## aqueous-phase complexation of [SiF$_{5}$(H$_{2}$O)]⁻ with F⁻ yielding [SiF$_{6}$]²⁻ and H$_{2}$O
PBE0-D3(BJ)/SMD//B3LYP-D4 with 12 explicit outer waters results
remark: the same calculation in ωB97M-V/SMD missed its lab check; the method's mean absolute error on like measurements is 2.2 log units
lg K for complex formation at 25 °C: 0.0

## C$_{2}$H$_{3}$N binding to [Ga(H$_{2}$O)$_{6}$]³⁺ in water (giving [Ga(C$_{2}$H$_{3}$N)(H$_{2}$O)$_{5}$]³⁺ + H$_{2}$O), ligand, in any protonation state: acetonitrile
DLPNO-CCSD(T)/CBS//B3LYP-D4 plus ωB97M-V/SMD solvation with no outer waters results
remark: the same calculation in ωB97M-V/SMD missed its lab check; the method's mean absolute error on like measurements is 9.5 log units
lg K for complex formation at 25 °C: -3.6

## solution-phase equilibrium NO$_{2}$⁻ + [Zn(H$_{2}$O)$_{6}$]²⁺ ⇌ [Zn(NO$_{2}$)(H$_{2}$O)$_{4}$]⁺ + 2 H$_{2}$O (solvent: water), ligand, in any protonation state: nitrite
r2SCAN-D4/SMD//B3LYP-D4 with no outer waters results
remark: the same calculation in ωB97M-V/SMD missed its lab check; the method's mean absolute error on like measurements is 8.8 log units
lg K for complex formation at 25 °C: 5.1

## the aqueous equilibrium [ZrF5(H2O)]⁻ + F⁻ ⇌ [ZrF6]²⁻ + H2O
ωB97M-V/SMD//B3LYP-D4 with no outer waters results
remark: this method missed its lab check; the method's mean absolute error on like measurements is 8.1 log units
lg K for complex formation at 25 °C: 16.2
standard reaction free energy ΔG° at 25 °C: -92.4 kJ mol⁻¹

## NO$_{3}$⁻ binding to [Fe(NO$_{3}$)$_{2}$(H$_{2}$O)$_{4}$]⁺ in water to give [Fe(NO$_{3}$)$_{3}$(H$_{2}$O)$_{2}$] with release of 2 H$_{2}$O, ligand, in any protonation state: nitrate
ωB97M-V/C-PCM//B3LYP-D4 with no outer waters results
remark: the same calculation in ωB97M-V/SMD missed its lab check
lg K for complex formation at 25 °C: 10.4

## reaction [Ce(C$_{2}$H$_{3}$O$_{2}$)(H$_{2}$O)$_{7}$]²⁺ + C$_{2}$H$_{3}$O$_{2}$⁻ ⇌ [Ce(C$_{2}$H$_{3}$O$_{2}$)$_{2}$(H$_{2}$O)$_{6}$]⁺ + H$_{2}$O in aqueous solution, ligand, in any protonation state: acetate
r2SCAN-D4/SMD//B3LYP-D4 with 12 explicit outer waters results
remark: the same calculation in ωB97M-V/SMD missed its lab check; the method's mean absolute error on like measurements is 1.9 log units; Ce's f orbital was held fixed, which can move it by several kJ/mol
lg K for complex formation at 25 °C: 2.8

## solution-phase equilibrium CN⁻ + [Cu(H$_{2}$O)$_{6}$]²⁺ ⇌ [Cu(CN)(H$_{2}$O)$_{4}$]⁺ + 2 H$_{2}$O (solvent: water), ligand, in any protonation state: cyanide
r2SCAN-D4/SMD//B3LYP-D4 with 12 explicit outer waters results
remark: the same calculation in ωB97M-V/SMD missed its lab check; the method's mean absolute error on like measurements is 1.9 log units
lg K for complex formation at 25 °C: 13.4

## solution-phase equilibrium C$_{5}$H$_{8}$NO$_{2}$⁻ + [Zn(H$_{2}$O)$_{6}$]²⁺ ⇌ [Zn(C$_{5}$H$_{8}$NO$_{2}$)(H$_{2}$O)$_{4}$]⁺ + 2 H$_{2}$O (solvent: water), ligand, in any protonation state: L-prolinate
r2SCAN-D4/SMD//B3LYP-D4 with 12 explicit outer waters results
remark: the same calculation in ωB97M-V/SMD missed its lab check; the method's mean absolute error on like measurements is 1.9 log units
lg K for complex formation at 25 °C: 7.4

## substitution of H$_{2}$O in [MoF(H$_{2}$O)$_{5}$]²⁺ by F⁻ to give [MoF$_{2}$(H$_{2}$O)$_{4}$]⁺ in water
LC-ωPBE-D3(BJ)/SMD//B3LYP-D4 with no outer waters results
remark: the same calculation in ωB97M-V/SMD missed its lab check; the method's mean absolute error on like measurements is 8.8 log units
lg K for complex formation at 25 °C: 18.2

## the aqueous equilibrium [Co(H2O)6]³⁺ + C2H2N3⁻ ⇌ [Co(C2H3N3)(OH)(H2O)4]²⁺ + H2O, ligand, in any protonation state: 1,2,4-triazole
r2SCAN-D4/SMD//B3LYP-D4 with no outer waters results
remark: the same calculation in ωB97M-V/SMD missed its lab check; the method's mean absolute error on like measurements is 8.8 log units
lg K for complex formation at 25 °C: 28.5

## binding of Cl⁻ to [NiCl$_{2}$(H$_{2}$O)$_{4}$] in water to give [NiCl$_{3}$(H$_{2}$O)$_{3}$]⁻ and H$_{2}$O
ωB97M-V/SMD//B3LYP-D4 with 12 explicit outer waters results
remark: this method missed its lab check; the method's mean absolute error on like measurements is 1.8 log units
lg K for complex formation at 25 °C: -2.9
standard reaction free energy ΔG° at 25 °C: 16.7 kJ mol⁻¹

## reaction [Zn(H$_{2}$O)$_{6}$]²⁺ + CH$_{3}$O$_{3}$S⁻ ⇌ [Zn(CH$_{3}$O$_{3}$S)(H$_{2}$O)$_{5}$]⁺ + H$_{2}$O in aqueous solution, ligand, in any protonation state: methanesulfonate
ωB97M-V/SMD//B3LYP-D4 with 12 explicit outer waters results
remark: this method missed its lab check; the method's mean absolute error on like measurements is 1.8 log units
lg K for complex formation at 25 °C: 1.2
standard reaction free energy ΔG° at 25 °C: -7.1 kJ mol⁻¹

## aqueous-phase conversion of [Ru(H$_{2}$O)$_{6}$]³⁺ to [Ru(C$_{5}$H$_{10}$NO$_{2}$S)(H$_{2}$O)$_{3}$]²⁺ by uptake of C$_{5}$H$_{10}$NO$_{2}$S⁻ and loss of 3 H$_{2}$O, ligand, in any protonation state: L-methioninate
r2SCAN-D4/SMD//B3LYP-D4 with 12 explicit outer waters results
remark: the same calculation in ωB97M-V/SMD missed its lab check; the method's mean absolute error on like measurements is 1.9 log units
lg K for complex formation at 25 °C: 22.5

## the aqueous equilibrium [Ru(H2O)6]³⁺ + NH2OH ⇌ [Ru(NH2OH)(H2O)5]³⁺ + H2O, ligand, in any protonation state: hydroxylamine
r2SCAN-D4/SMD//B3LYP-D4 with 12 explicit outer waters results
remark: the same calculation in ωB97M-V/SMD missed its lab check; the method's mean absolute error on like measurements is 1.9 log units
lg K for complex formation at 25 °C: 8.6

## C$_{5}$H$_{5}$N binding to [In(H$_{2}$O)$_{6}$]³⁺ in water (giving [In(C$_{5}$H$_{5}$N)(H$_{2}$O)$_{5}$]³⁺ + H$_{2}$O), ligand, in any protonation state: pyridine
r2SCAN-D4/SMD//B3LYP-D4 with 12 explicit outer waters results
remark: the same calculation in ωB97M-V/SMD missed its lab check; the method's mean absolute error on like measurements is 1.9 log units
lg K for complex formation at 25 °C: 6.0

## complex-formation step [Au(H$_{2}$O)$_{2}$]⁺ + C$_{2}$H$_{3}$O$_{2}$⁻ → [Au(C$_{2}$H$_{3}$O$_{2}$)(H$_{2}$O)] + H$_{2}$O in aqueous medium, ligand, in any protonation state: acetate
r2SCAN-D4/SMD//B3LYP-D4 with no outer waters results
remark: the same calculation in ωB97M-V/SMD missed its lab check; the method's mean absolute error on like measurements is 8.8 log units
lg K for complex formation at 25 °C: 11.6

## NH$_{3}$ binding to [Fe(NH$_{3}$)(H$_{2}$O)$_{5}$]³⁺ in water (giving [Fe(NH$_{3}$)$_{2}$(H$_{2}$O)$_{4}$]³⁺ + H$_{2}$O)
ωB97M-V/SMD//B3LYP-D4 with no outer waters results
remark: this method missed its lab check; the method's mean absolute error on like measurements is 8.1 log units
lg K for complex formation at 25 °C: 5.7
standard reaction free energy ΔG° at 25 °C: -32.5 kJ mol⁻¹

## reaction [Ni(H$_{2}$O)$_{6}$]²⁺ + C$_{4}$H$_{5}$NO$_{4}$²⁻ ⇌ [Ni(C$_{4}$H$_{5}$NO$_{4}$)(H$_{2}$O)$_{3}$] + 3 H$_{2}$O in aqueous solution, ligand, in any protonation state: iminodiacetate
LC-ωPBE-D3(BJ)/SMD//B3LYP-D4 with no outer waters results
remark: the same calculation in ωB97M-V/SMD missed its lab check; the method's mean absolute error on like measurements is 8.8 log units
lg K for complex formation at 25 °C: 24.7

## substitution of H$_{2}$O in [Ni(H$_{2}$O)$_{6}$]²⁺ by Br⁻ to give [NiBr(H$_{2}$O)$_{5}$]⁺ in water
LC-ωPBE-D3(BJ)/SMD//B3LYP-D4 with no outer waters results
remark: the same calculation in ωB97M-V/SMD missed its lab check; the method's mean absolute error on like measurements is 8.8 log units
lg K for complex formation at 25 °C: 7.5

## reaction [Ni(NH$_{2}$OH)$_{2}$(H$_{2}$O)$_{4}$]²⁺ + NH$_{2}$OH ⇌ [Ni(NH$_{2}$OH)$_{3}$(H$_{2}$O)$_{3}$]²⁺ + H$_{2}$O in aqueous solution, ligand, in any protonation state: hydroxylamine
ωB97M-V/C-PCM//B3LYP-D4 with no outer waters results
remark: the same calculation in ωB97M-V/SMD missed its lab check
lg K for complex formation at 25 °C: 2.0

## F⁻ coordination to the [YF$_{2}$(H$_{2}$O)$_{6}$]⁺ cation in water, giving neutral [YF$_{3}$(H$_{2}$O)$_{4}$] with loss of 2 H$_{2}$O
r2SCAN-D4/SMD//B3LYP-D4 with no outer waters results
remark: the same calculation in ωB97M-V/SMD missed its lab check; the method's mean absolute error on like measurements is 8.8 log units
lg K for complex formation at 25 °C: 15.7

## the aqueous equilibrium [ScF4(H2O)2]⁻ + F⁻ ⇌ [ScF5(H2O)]²⁻ + H2O
ωB97M-V/SMD//B3LYP-D4 with 12 explicit outer waters results
remark: this method missed its lab check; the method's mean absolute error on like measurements is 1.8 log units
lg K for complex formation at 25 °C: 2.6
standard reaction free energy ΔG° at 25 °C: -14.7 kJ mol⁻¹

## reaction [Ca(H$_{2}$O)$_{9}$]²⁺ + C$_{6}$H$_{4}$O$_{2}$²⁻ ⇌ [Ca(C$_{6}$H$_{4}$O$_{2}$)(H$_{2}$O)$_{6}$] + 3 H$_{2}$O in aqueous solution, ligand, in any protonation state: catecholate
LC-ωPBE-D3(BJ)/SMD//B3LYP-D4 with no outer waters results
remark: the same calculation in ωB97M-V/SMD missed its lab check; the method's mean absolute error on like measurements is 8.8 log units
lg K for complex formation at 25 °C: 18.7

## aqueous ligand exchange [Ga(H$_{2}$O)$_{6}$]³⁺ + C$_{6}$H$_{4}$O$_{2}$²⁻ → [Ga(C$_{6}$H$_{4}$O$_{2}$)(H$_{2}$O)$_{4}$]⁺ + 2 H$_{2}$O, ligand, in any protonation state: catecholate
ωB97M-V/SMD//B3LYP-D4 with 12 explicit outer waters plus a DLPNO-CCSD(T) correction found without them results
remark: the same calculation in ωB97M-V/SMD missed its lab check; the method's mean absolute error on like measurements is 2.3 log units
lg K for complex formation at 25 °C: 24.1

## solution-phase equilibrium C$_{3}$H$_{3}$N$_{2}$⁻ + [Cd(H$_{2}$O)$_{7}$]²⁺ ⇌ [Cd(C$_{3}$H$_{4}$N$_{2}$)(OH)(H$_{2}$O)$_{4}$]⁺ + 2 H$_{2}$O (solvent: water), ligand, in any protonation state: imidazole
ωB97M-V/SMD//B3LYP-D4 with 12 explicit outer waters results
remark: this method missed its lab check; the method's mean absolute error on like measurements is 1.8 log units
lg K for complex formation at 25 °C: 10.8
standard reaction free energy ΔG° at 25 °C: -61.5 kJ mol⁻¹

## reaction of [In(H$_{2}$O)$_{6}$]³⁺ with C$_{3}$H$_{3}$N$_{2}$⁻ in water to give [In(C$_{3}$H$_{4}$N$_{2}$)(OH)(H$_{2}$O)$_{4}$]²⁺ and H$_{2}$O, ligand, in any protonation state: pyrazole
ωB97M-V/SMD//B3LYP-D4 with 12 explicit outer waters plus a DLPNO-CCSD(T) correction found without them results
remark: the same calculation in ωB97M-V/SMD missed its lab check; the method's mean absolute error on like measurements is 2.3 log units; a structure keeps a stray imaginary mode
lg K for complex formation at 25 °C: 14.5

## the aqueous equilibrium [In(H2O)6]³⁺ + Br⁻ ⇌ [InBr(H2O)5]²⁺ + H2O
r2SCAN-D4/SMD//B3LYP-D4 with 12 explicit outer waters results
remark: the same calculation in ωB97M-V/SMD missed its lab check; the method's mean absolute error on like measurements is 1.9 log units
lg K for complex formation at 25 °C: 2.2

## reaction of [Ru(H$_{2}$O)$_{6}$]³⁺ with HO$_{2}$⁻ in water to give [Ru(HO$_{2}$)(H$_{2}$O)$_{5}$]²⁺ and H$_{2}$O, ligand, in any protonation state: peroxide
r2SCAN-D4/SMD//B3LYP-D4 with no outer waters results
remark: the same calculation in ωB97M-V/SMD missed its lab check; the method's mean absolute error on like measurements is 8.8 log units
lg K for complex formation at 25 °C: 34.5

## complex-formation step [Cu(HO$_{2}$)(H$_{2}$O)$_{4}$]⁺ + HO$_{2}$⁻ → [Cu(HO$_{2}$)$_{2}$(H$_{2}$O)$_{3}$] + H$_{2}$O in aqueous medium, ligand, in any protonation state: peroxide
ωB97M-V/SMD//B3LYP-D4 with 12 explicit outer waters results
remark: this method missed its lab check; the method's mean absolute error on like measurements is 1.8 log units
lg K for complex formation at 25 °C: 4.5
standard reaction free energy ΔG° at 25 °C: -25.7 kJ mol⁻¹

## reaction [Zn(H$_{2}$O)$_{6}$]²⁺ + C$_{2}$H$_{3}$O$_{2}$⁻ ⇌ [Zn(C$_{2}$H$_{3}$O$_{2}$)(H$_{2}$O)$_{5}$]⁺ + H$_{2}$O in aqueous solution, ligand, in any protonation state: acetate
DLPNO-CCSD(T)/CBS//B3LYP-D4 plus ωB97M-V/SMD solvation with no outer waters results
remark: the same calculation in ωB97M-V/SMD missed its lab check; the method's mean absolute error on like measurements is 9.5 log units
lg K for complex formation at 25 °C: 7.2

## [PtCl2(H2O)2] + Cl⁻ = [PtCl3(H2O)]⁻ + H2O in water
r2SCAN-D4/SMD//B3LYP-D4 with 12 explicit outer waters results
remark: the same calculation in ωB97M-V/SMD missed its lab check; the method's mean absolute error on like measurements is 1.9 log units
lg K for complex formation at 25 °C: 3.6

## reaction [Co(H$_{2}$O)$_{6}$]²⁺ + CHN$_{4}$⁻ ⇌ [Co(CHN$_{4}$)(H$_{2}$O)$_{5}$]⁺ + H$_{2}$O in aqueous solution, ligand, in any protonation state: tetrazolate
ωB97M-V/SMD//B3LYP-D4 with 12 explicit outer waters results
remark: this method missed its lab check; the method's mean absolute error on like measurements is 1.8 log units
lg K for complex formation at 25 °C: 4.5
standard reaction free energy ΔG° at 25 °C: -25.7 kJ mol⁻¹